[detailed balance with unit sticking on optB88-vdW//rev-vdW-DF2] Al(N(CH3)2)2F adsorbed on Al-terminated D0₂₃-ZrAl3(110) (remark: the same calculation in rev-vdW-DF2 missed its lab check on binding energies): log₁₀ of the desorption rate coefficient in s⁻¹ at 200 °C = -12.5, log₁₀ of the desorption rate coefficient in s⁻¹ at 300 °C = -6.9, log₁₀ of the desorption rate coefficient in s⁻¹ at 400 °C = -3.0